* CsHS [P21/m], +1% biaxial strain in the (010) plane, other dimensions held: PBEsol (remark: without LO-TO splitting) maximum zone-center phonon frequency (no LO-TO splitting) 2570 cm^-1
* RbHS [Cmcm], at 3 GPa, started as Ama2: r2SCAN (remark: without LO-TO splitting) maximum zone-center phonon frequency (no LO-TO splitting) 2664 cm^-1